Computed values

## K4SnSb2F14 (P-1, #2)
r2SCAN results
nearest neighbours (Sb–F): 1.96 Å
nearest neighbours (Sn–F): 1.98 Å
nearest neighbours (K–F): 2.63 Å